DFT-PBEsol predicts that ordered Sr2InAu3Sn3.5Ge0.5 (space group I-42m) (remark: doubtful: the cell and its end members may not have kept one structure) has a ΔE_mix vs. P-4m2 Sr2InAu3Sn4 and P-4m2 Sr2InAu3Ge4 of 8.973 meV atom⁻¹.